{"compound": "HfZr5C4", "space_group": "C2/m", "system": "(100) surface, 13.9 Å film", "method": "r²SCAN", "average nearest-neighbor distance [Å]": 2.260, "vertical distance between the film's topmost and bottommost nuclei [Å]": 11.61, "shortest interatomic distance d_min [Å]": 2.199}
{"compound": "strontium iridium gallium oxide SrIrGaO₆", "space_group": "#149", "method": "r²SCAN", "E_form [eV per atom]": -1.6}
{"compound": "gadolinium palladium silicide GdPd₂Si", "space_group": "#62", "method": "SevenNet-0 (machine-learned potential)", "E_form [eV per atom]": -1.0}
{"compound": "Ir-Co-Al compound Ir₂CoAl₄", "space_group": "#166", "system": "(0001) face, slab thickness = 6.6 Å", "method": "HISS+SOC", "calculated VBM–CBM gap [eV]": 0.0}
{"compound": "Ti-Nb-V-Sn compound TiNbVSn", "space_group": "#216", "system": "(110) face, slab thickness = 9.1 Å", "method": "PBEsol", "net spin moment [μB per atom]": 0.1}
{"compound": "BaAl2Se2Te2", "space_group": "Cccm", "method": "r²SCAN", "volume [Å³/atom]": 33}
{"compound": "Au-Cu-Bi compound Au₈Cu₄Bi", "space_group": "#12", "method": "HSE06", "DOS near EF (about ±0.4 eV) [states/eV per atom]": 0.290}
{"compound": "sodium nickel hydride Na₂NiH₄", "space_group": "#139", "system": "Zn replacing Ni (Zn_Ni), 1 out of 9", "method": "PBEsol", "DOS near EF (about ±0.4 eV) [states/eV per atom]": 0.153}
{"compound": "La-Sc-Al compound LaScAl₄", "space_group": "#12", "method": "LDA", "DOS near EF (about ±0.4 eV) [states/eV per atom]": 0.617}
{"compound": "MnCoS2", "space_group": "P-4m2", "system": "sheet, 2 layers", "method": "r²SCAN+D3(BJ)", "electron work function [eV]": 5.0}
{"compound": "In3Al3P5Sb", "space_group": "Pm", "system": "Cd substituting for In (next to 3 P and 1 Sb), 1 in 6", "method": "TASK", "calculated electronic gap between occupied and empty levels [eV]": 0.000}
{"compound": "silica (SiO₂)", "space_group": "#36", "system": "N replacing O (N_O) (site 2 of 5), 1 out of 16", "method": "TM", "calculated largest gap near EF [eV]": 3.461, "calculated electronic gap between occupied and empty levels [eV]": 1.294, "lab value": "undoped SiO2 (phase not stated): band gap = 9.0 eV (indirect)"}